Simulation summary

1. monolayer PtSSe stacked on monolayer MoTe2: r2SCAN+rVV10 interfacial binding energy (E_b) 15.86 meV/Å^2, van der Waals gap 3.687 Å, interface dipole potential step 0.091 eV
2. monolayer In2Se3-tet stacked on monolayer WSe2: r2SCAN+rVV10 interfacial binding energy (E_b) 14.55 meV/Å^2, van der Waals gap 3.522 Å, interface dipole potential step 0.018 eV
3. monolayer GeS stacked on monolayer InSe: r2SCAN+rVV10 interfacial binding energy (E_b) 15.24 meV/Å^2, van der Waals gap 3.287 Å, interface dipole potential step 0.032 eV
4. monolayer HfNI stacked on monolayer HfS2: r2SCAN+rVV10 interfacial binding energy (E_b) 14.82 meV/Å^2, van der Waals gap 3.561 Å, interface dipole potential step -0.101 eV
5. monolayer In2Se3-tet stacked on monolayer Mo0.5W0.5Te2: r2SCAN+rVV10 interfacial binding energy (E_b) 14.52 meV/Å^2, van der Waals gap 3.673 Å, interface dipole potential step 0.036 eV
6. monolayer Sb2Te3 stacked on monolayer SnS2: r2SCAN+rVV10 (remark: unreliable, as it has next to no gap) interfacial binding energy (E_b) 13.63 meV/Å^2, van der Waals gap 3.466 Å, interface dipole potential step -0.186 eV
7. monolayer WSeS stacked on monolayer PtTeS: r2SCAN+rVV10 interfacial binding energy (E_b) 16.41 meV/Å^2, van der Waals gap 3.283 Å, interface dipole potential step -0.141 eV
8. monolayer SnS2 stacked on monolayer phosphorene: r2SCAN+rVV10 (remark: unreliable, as it has next to no gap) interfacial binding energy (E_b) 15.62 meV/Å^2, van der Waals gap 3.402 Å, interface dipole potential step 0.113 eV